First-principles data

Formula; Space group; System; Method; Remark; Result
ScCoCuIn; F4̄3m; (1 1 0) surface plane, 6.6 Å slab; HSE06 hybrid DFT; -; "density of states within about 0.2 eV of the Fermi level 0.277 states/eV per atom; spin polarisation near the Fermi level 28.69 %; largest spin moment on one atom 1.855 μB"
ZrRhZnIn; F-43m; neutral Zn vacancy, 32-atom cell, from the pure elements; DFT-LDA; -; formation energy 0.44 eV
Hf₂Se₃; R3̄; -; DFT-LDA; -; density of states within about 0.4 eV of the Fermi level 0.439 states/eV per atom
Au₄Ag₃Sn₂; C2/m; (1 0 0) surface plane, 13.1 Å slab; HSE06 hybrid DFT; -; computed band gap 0.00 eV
Ga₅Al₃N₇P; P3m1; Fe on the Ga site (site 2 of 5), 20% Fe doping; DFT (PBEsol); doubtful: the moment doesn't fit the electron count, so bands are partly filled on this k-mesh; "net spin moment of the cell 3.667 μB; largest spin moment on one atom 3.146 μB"
Ga₂GeSe; I4̄2d; (1 1 0) surface plane, 8.1 Å slab; r2SCAN meta-GGA; -; electron affinity 3.91 eV
CaMg₈Pd₄; C2/m; Cu on the Pd site, 1/8 substitution; r2SCAN meta-GGA; -; substitution energy 1.34 eV
La₂Au₄CuGa₃; P4̄m2; -; HSE06 hybrid DFT; -; density of states within about 0.4 eV of the Fermi level 0.452 states/eV per atom
Ba₃YHf₂O₉; P3̄m1; neutral Ba vacancy (site 1 of 2), 30-atom cell, μi = μi(pure element); HSE06 hybrid DFT; doubtful: it includes the strain energy of another functional's geometry; formation energy 10.75 eV
Sn5Si3Ge2; Cm; -; SevenNet-0 (machine-learned potential); -; "shear modulus (Hill average) 13.46 GPa; Young's modulus (Hill average) 36.96 GPa; highest zone-centre vibration of the computed cell 343.9 cm⁻¹; energy of mixing from SnGe and SnSi in the Cm structure 6.247 meV/atom; Poisson's ratio (Hill average) 0.373; Vickers hardness (empirical estimate) 2.032 GPa"
RbMo₃S₃; P6₃/m; K on the Rb site, 1/4 substitution; r2SCAN meta-GGA; -; "lattice constant a 9.046 Å; lattice constant c 4.424 Å; mean distance from the doped site to its 12 nearest neighbours 3.585 Å; change in volume per atom -1.151 %"
Mg₂ZnAl₃Sb₃Te₃; Cm; -; DFT (PBEsol); -; static dielectric constant 11.3
ZrGe2O6; P-31m; -; SevenNet-0 (machine-learned potential); -; "shear modulus (Hill average) 100.2 GPa; Young's modulus (Hill average) 257.8 GPa; elastic constant C11 348.6 GPa; elastic constant C12 145.0 GPa; elastic constant C13 136.3 GPa; elastic constant C33 285.9 GPa"
ordered In₀.₃₇₅Ga₀.₅Al₀.₁₂₅As; Amm2; neutral Al-on-In antisite (site 1 of 3), 32-atom supercell; DFT (PBEsol); -; "computed widest gap near the Fermi level 0.208 eV; computed gap between filled and empty levels 0.208 eV"
KScTl2I6; R3; neutral Tl interstitial, 30-atom cell; r2SCAN meta-GGA; -; largest shift of a host atom 0.651 Å
ScZrRuCo; F4̄3m; (1 1 0) surface plane, 8.9 Å slab; DFT (PBEsol); -; surface energy 2.11 J/m2